DFT results

* zinc-blende SiGe, vacancy–arsenic defect pair (VGe–AsSi), an ordered alloy: hybrid DFT (HSE06) (remark: As_Si–v_Ge(-1) can rearrange into a lower defect) defect magnetic moment μ in the q = -1 state 0 μB